With optPBE-vdW, we obtain for Sc2In2Y3N7 (R3m) an electron effective mass of 0.47 m_0.
With PBE0-1/3, we obtain for SrCO3 (R3m) (-0.75% uniaxial strain along [0001]) a calculated lowest direct band-gap energy E_dir of 8.127 eV, a total energy per atom referenced to zero strain of 0.222 meV/atom and an axial stress under uniaxial loading (tensile positive) of -0.343 GPa.
Calculations on VPt (P4/mmm) (+2% biaxial strain in the (001) plane) with LAK yield a density of states N(E) averaged over approximately EF ± 0.2 eV of 0.736 states/eV per atom, a mean carrier speed at the Fermi energy of 4.189 10⁵ m/s, a total energy per atom referenced to zero strain of 15.28 meV/atom and a direction-averaged in-plane stress σip (positive for tension) of 8.357 GPa.
With GAM, we obtain for Hg4SSe2Te (P-4m2) a G_Hill of 12.42 GPa, an aggregate Young's modulus Y (VRH) of 33.15 GPa, a C11 of 54.27 GPa, a C12 of 17.99 GPa, a C13 of 28.35 GPa and a C33 of 42.11 GPa.